We ran r2SCAN+rVV10 on the reaction O-H* + Ru(PhEt)(Et-chd) → O-Ru(PhEt)(Et-chd·H)* (Ru(PhEt)(Et-chd) = (1-ethyl-1,4-cyclohexadiene)(ethylbenzene)ruthenium) at a full inhibitor layer of butylphosphonic acid (bound by BuPO3H2 + OH* → PC4H10O3* + H2O; 0.7 per nm²) on methylated amorphous SiO2 (a model of SiOCH), with 2.8 Si-CH3 and 1.4 OH per nm² (1.45 nm² cell) (remark: not checked against measurements; one patch of a glass that a learned potential made; the slab may have a lower form) and found that its transition-state energy (relative to the separated reactants) is 0.96 eV, its activation barrier (from the adsorbed state) is 1.84 eV, its shift of the transition-state energy by the inhibitor (inhibited less uninhibited surface, each at its best site) is 0.47 eV and its reaction energy (from the separated reactants to the adsorbed products) is 0.00 eV.
We ran rev-vdW-DF2//r2SCAN+rVV10 on the reaction MoCp2H2 → C10H11Mo* + H* (by C-H scission; MoCp2H2 = bis(cyclopentadienyl)dihydridomolybdenum) on bare Ru(0001) (1.01 nm² cell) (remark: r2SCAN+rVV10 missed its lab check on barriers; crowded by its periodic images) and found that its transition-state energy (relative to the separated reactants) is -2.95 eV.
We ran r2SCAN+rVV10 on the reaction Si-N + H2S → Si-SH + H-N of one molecule with one Si-N bond in glassy Si3N4 (one representative bond, d(Si–N) = 1.74 Å, forming ∠Si–N–Si = 109° and 130°, attacked Si bound to 4 N, leaving N to 3 Si) (remark: barely checked against measurements; a learned potential made the glass; other bonds change too; probably about 0.2 eV too low, to judge by coupled cluster on molecules; the attacked bond doesn't fully break) and found that its transition-state energy (relative to the free gas and the empty glass) is 4.55 eV.